DFT results

single Ag atom adsorbed on the Rh(111) surface at a biaxial tensile strain of 1.5% | transition-state theory on PBEsol (remark: not checked against measurements; only a scale, as the barrier is under 3 kT) | rate constant k_hop(250 °C) per path, easiest direction: 1.5e+11 s⁻¹ | rate constant k_hop(400 °C) per path, easiest direction: 2.5e+11 s⁻¹
a single Ta adatom on monolayer h-BN under 3% of biaxial tension | transition-state theory on PBEsol (remark: the same calculation in r2SCAN+rVV10 missed its lab check on barriers; the prefactor is assumed, and may be tenfold off) | rate constant k_hop(25 °C) per path, easiest direction: 1.8e+06 s⁻¹ | rate constant k_hop(100 °C) per path, easiest direction: 4.6e+07 s⁻¹ | rate constant k_hop(250 °C) per path, easiest direction: 2e+09 s⁻¹ | rate constant k_hop(400 °C) per path, easiest direction: 1.8e+10 s⁻¹
single Al atom adsorbed on the Au(111) surface at a biaxial tensile strain of 3% | transition-state theory on RPBE with r2SCAN+rVV10's prefactor (remark: not checked against measurements; the search for paths was incomplete; the adatom is metastable, as it's lower once it enters or rearranges the surface; a saddle lies slightly off the traced path; only a scale, as the barrier is under 3 kT) | rate constant k_hop(400 °C) per path, easiest direction: 5e+11 s⁻¹
Ge/Ti(0001) (single adatom) | transition-state theory on RPBE (remark: the same calculation in r2SCAN+rVV10 missed its lab check on barriers; the prefactor is assumed, and may be tenfold off) | rate constant k_hop(25 °C) per path, easiest direction: 2.9e+10 s⁻¹ | rate constant k_hop(100 °C) per path, easiest direction: 1.1e+11 s⁻¹ | rate constant k_hop(250 °C) per path, easiest direction: 5.1e+11 s⁻¹
a single Al adatom on Cu(100) under 3% of biaxial compression | transition-state theory on PBEsol with r2SCAN+rVV10's prefactor (remark: not checked against measurements) | rate constant k_hop(25 °C) per path, easiest direction: 15000 s⁻¹ | rate constant k_hop(100 °C) per path, easiest direction: 810000 s⁻¹ | rate constant k_hop(250 °C) per path, easiest direction: 7.7e+07 s⁻¹ | rate constant k_hop(400 °C) per path, easiest direction: 9.6e+08 s⁻¹
isolated Zr adatom on the bare MgO(100) surface | transition-state theory on rev-vdW-DF2 with r2SCAN+rVV10's prefactor (remark: the same calculation in r2SCAN+rVV10 missed its lab check on barriers; functionals disagree on its spin) | rate constant k_hop(25 °C) per path, easiest direction: 17 s⁻¹ | rate constant k_hop(100 °C) per path, easiest direction: 2900 s⁻¹ | rate constant k_hop(250 °C) per path, easiest direction: 1e+06 s⁻¹ | rate constant k_hop(400 °C) per path, easiest direction: 2.6e+07 s⁻¹
a single Zn adatom on monolayer 1T-ZrS2 | transition-state theory on HSE06//r2SCAN+rVV10 with r2SCAN+rVV10's prefactor (remark: the same calculation in r2SCAN+rVV10 missed its lab check on barriers; the program warned about an electronic state; may depend on the cell and k-mesh) | rate constant k_hop(25 °C) per path, easiest direction: 1.9e+11 s⁻¹ | rate constant k_hop(100 °C) per path, easiest direction: 4.1e+11 s⁻¹
a single Na adatom on monolayer MoSe2 | transition-state theory on r2SCAN+rVV10 (remark: this method missed its lab check on barriers; may depend on the cell and k-mesh; only a scale, as the barrier is under 3 kT) | rate constant k_hop(250 °C) per path, easiest direction: 2.4e+11 s⁻¹ | rate constant k_hop(400 °C) per path, easiest direction: 4e+11 s⁻¹
one V atom adsorbed on bare NiSi(010) (Pnma, b < a and b < c) | transition-state theory on rev-vdW-DF2 with r2SCAN+rVV10's prefactor (remark: the same calculation in r2SCAN+rVV10 missed its lab check on barriers; the adatom is metastable, as it's lower once it enters or rearranges the surface; probably depends on the cell's size; functionals disagree on its spin; the thin slab distorts; the surface is metastable, as it has a lower form) | rate constant k_hop(25 °C) per path, easiest direction: 3.4e-12 s⁻¹ | rate constant k_hop(100 °C) per path, easiest direction: 2.6e-07 s⁻¹ | rate constant k_hop(250 °C) per path, easiest direction: 0.095 s⁻¹ | rate constant k_hop(400 °C) per path, easiest direction: 110 s⁻¹
Ga/Ta(110) (single adatom) | transition-state theory on r2SCAN+rVV10 (remark: this method missed its lab check on barriers) | rate constant k_hop(25 °C) per path, easiest direction: 530000 s⁻¹ | rate constant k_hop(100 °C) per path, easiest direction: 1.3e+07 s⁻¹ | rate constant k_hop(250 °C) per path, easiest direction: 4.6e+08 s⁻¹ | rate constant k_hop(400 °C) per path, easiest direction: 3.4e+09 s⁻¹
lone Pd adatom on a coherently strained 2 ML Pd overlayer on Mo(110) | transition-state theory on RPBE with r2SCAN+rVV10's prefactor (remark: not checked against measurements; the adatom is partly embedded, or the surface buckles under it; probably depends on the cell's size; the added element's arrangement is assumed) | rate constant k_hop(25 °C) per path, easiest direction: 580000 s⁻¹ | rate constant k_hop(100 °C) per path, easiest direction: 1.3e+07 s⁻¹ | rate constant k_hop(250 °C) per path, easiest direction: 4.3e+08 s⁻¹ | rate constant k_hop(400 °C) per path, easiest direction: 3.1e+09 s⁻¹
a single Mn adatom on Ni(111) under 1.5% of biaxial tension | transition-state theory on r2SCAN+rVV10 with RPBE's prefactor (remark: not checked against measurements) | rate constant k_hop(25 °C) per path, easiest direction: 8.6e+10 s⁻¹
isolated Pb adatom on the bare AlN(10-10) surface | transition-state theory on HSE06//r2SCAN+rVV10 with r2SCAN+rVV10's prefactor (remark: the same calculation in r2SCAN+rVV10 missed its lab check on barriers; assumes that the spin changes freely along the path) | rate constant k_hop(25 °C) per path, easiest direction: 2.5e+08 s⁻¹ | rate constant k_hop(100 °C) per path, easiest direction: 1.5e+09 s⁻¹ | rate constant k_hop(250 °C) per path, easiest direction: 1.2e+10 s⁻¹ | rate constant k_hop(400 °C) per path, easiest direction: 3.7e+10 s⁻¹
isolated N adatom on the bare TaC(100) surface | transition-state theory on RPBE with r2SCAN+rVV10's prefactor (remark: the same calculation in r2SCAN+rVV10 missed its lab check on barriers) | rate constant k_hop(25 °C) per path, easiest direction: 3.4e-11 s⁻¹ | rate constant k_hop(100 °C) per path, easiest direction: 1.9e-06 s⁻¹ | rate constant k_hop(250 °C) per path, easiest direction: 0.49 s⁻¹ | rate constant k_hop(400 °C) per path, easiest direction: 510 s⁻¹
P/Hf(0001) (single adatom) | transition-state theory on RPBE with PBEsol's prefactor (remark: the same calculation in r2SCAN+rVV10 missed its lab check on barriers; the program warned about an electronic state; the slab's magnetism may be an artefact) | rate constant k_hop(25 °C) per path, easiest direction: 3.9e+09 s⁻¹ | rate constant k_hop(100 °C) per path, easiest direction: 1.6e+10 s⁻¹ | rate constant k_hop(250 °C) per path, easiest direction: 8.1e+10 s⁻¹ | rate constant k_hop(400 °C) per path, easiest direction: 2e+11 s⁻¹
single Sb atom adsorbed on Si(111) with a monolayer of Cl (one atop each top-layer Si atom) | transition-state theory on PBEsol (remark: the same calculation in r2SCAN+rVV10 missed its lab check on barriers; a barrier under about 0.01 eV isn't resolved; the adatom is metastable, as it's lower once it enters or rearranges the surface; the prefactor is assumed, and may be tenfold off; only a scale, as the barrier is under 3 kT) | rate constant k_hop(25 °C) per path, easiest direction: 4.7e+12 s⁻¹ | rate constant k_hop(100 °C) per path, easiest direction: 6.3e+12 s⁻¹ | rate constant k_hop(250 °C) per path, easiest direction: 9.3e+12 s⁻¹ | rate constant k_hop(400 °C) per path, easiest direction: 1.2e+13 s⁻¹
Zn/Re(0001) (single adatom) | transition-state theory on r2SCAN+rVV10 (remark: this method missed its lab check on barriers; only a scale, as the barrier is under 3 kT) | rate constant k_hop(400 °C) per path, easiest direction: 1.8e+11 s⁻¹
a single Sb adatom on Mg(0001) | transition-state theory on PBEsol with r2SCAN+rVV10's prefactor (remark: the same calculation in r2SCAN+rVV10 missed its lab check on barriers) | rate constant k_hop(25 °C) per path, easiest direction: 1.8e+10 s⁻¹ | rate constant k_hop(100 °C) per path, easiest direction: 4.6e+10 s⁻¹
a single Sn adatom on Zn(0001) | transition-state theory on RPBE with r2SCAN+rVV10's prefactor (remark: the same calculation in r2SCAN+rVV10 missed its lab check on barriers; only a scale, as the barrier is under 3 kT) | rate constant k_hop(25 °C) per path, easiest direction: 3.2e+11 s⁻¹ | rate constant k_hop(100 °C) per path, easiest direction: 4.5e+11 s⁻¹ | rate constant k_hop(250 °C) per path, easiest direction: 6.7e+11 s⁻¹ | rate constant k_hop(400 °C) per path, easiest direction: 8.3e+11 s⁻¹
single Ga_ad on TiN(111) + 1 ML O (adlayer at the next N lattice positions) | transition-state theory on r2SCAN+rVV10 (remark: this method missed its lab check on barriers; an idealized termination; only a scale, as the barrier is under 3 kT) | rate constant k_hop(25 °C) per path, easiest direction: 1.9e+11 s⁻¹ | rate constant k_hop(100 °C) per path, easiest direction: 3e+11 s⁻¹ | rate constant k_hop(250 °C) per path, easiest direction: 4.8e+11 s⁻¹ | rate constant k_hop(400 °C) per path, easiest direction: 6.2e+11 s⁻¹
a single Au adatom on Al(111) under 3% of biaxial compression | transition-state theory on PBEsol with r2SCAN+rVV10's prefactor (remark: not checked against measurements; only a scale, as the barrier is under 3 kT) | rate constant k_hop(100 °C) per path, easiest direction: 6.9e+10 s⁻¹ | rate constant k_hop(250 °C) per path, easiest direction: 1.6e+11 s⁻¹ | rate constant k_hop(400 °C) per path, easiest direction: 2.5e+11 s⁻¹
single Y adatom on one-layer WSe₂ | transition-state theory on rev-vdW-DF2 (remark: the same calculation in r2SCAN+rVV10 missed its lab check on barriers; a closer site of lower spin may have been missed; assumes that the spin changes freely along the path; the prefactor is assumed, and may be tenfold off) | rate constant k_hop(25 °C) per path, easiest direction: 110000 s⁻¹ | rate constant k_hop(100 °C) per path, easiest direction: 4.9e+06 s⁻¹ | rate constant k_hop(250 °C) per path, easiest direction: 4.1e+08 s⁻¹ | rate constant k_hop(400 °C) per path, easiest direction: 5.1e+09 s⁻¹
a single Co adatom on two layers of pseudomorphic Ru on Ir(111) | transition-state theory on r2SCAN+rVV10 (remark: not checked against measurements; the added element's arrangement is assumed) | rate constant k_hop(25 °C) per path, easiest direction: 1.7e+08 s⁻¹ | rate constant k_hop(100 °C) per path, easiest direction: 1.2e+09 s⁻¹ | rate constant k_hop(250 °C) per path, easiest direction: 1.2e+10 s⁻¹ | rate constant k_hop(400 °C) per path, easiest direction: 4.1e+10 s⁻¹
a single Y adatom on bare β-Mo2N(001) | transition-state theory on r2SCAN+rVV10 with rev-vdW-DF2's prefactor (remark: this method missed its lab check on barriers; the slab's magnetism may be an artefact) | rate constant k_hop(25 °C) per path, easiest direction: 0.0062 s⁻¹ | rate constant k_hop(100 °C) per path, easiest direction: 4.8 s⁻¹ | rate constant k_hop(250 °C) per path, easiest direction: 9300 s⁻¹ | rate constant k_hop(400 °C) per path, easiest direction: 620000 s⁻¹